Computed values

hybrid DFT (HSE06) predicts that Ca₃V₁₂O₂₉(BO₃) in P1 (remark: the magnetic order is undecided) has a maximum atomic magnetic moment μ_max of 1.47 Bohr magnetons, a J_s of 0.09 T and a magnetic energy difference ΔE = E_other − E_FM (lowest-energy other order) of 0.4 meV per magnetic atom.
DFT (r2SCAN) predicts that Na₂CaGeO₄ in Pmn2₁ has a total magnetic moment per atom of 0.00 Bohr magnetons per atom.
DFT (r2SCAN) gives Pt₇Ge in Fm3̄m a heat of formation of -0.12 eV per atom.
r2SCAN+rVV10 gives Zn₂GaPN₄ in I4̄ a ρ of 5.67 g/cm³, a ΔE vs. competing phases of 11 meV per atom and an energy of cohesion of 4.29 eV per atom.
the study of a defect (r2SCAN+rVV10, against HSE06's band edges) predicts that interstitial H in Sn2TeI2 in R-3m has a defect formation energy at mid-gap under the most favorable growth conditions of 1.49 eV.
r2SCAN+rVV10 gives CuZn2AlP8 in P21/c a G of 49 GPa and an elastic modulus (E) of 123 GPa.
DFT (r2SCAN) predicts that Sc₃Hf₅N₈ in R3̄m has a heat of formation of -2.08 eV per atom.
DFT (r2SCAN) predicts that CsDy₂Ru₆Ge₄As₂ in I4/mmm (remark: 4f moments left out) has a total magnetic moment per atom of 0.00 Bohr magnetons per atom.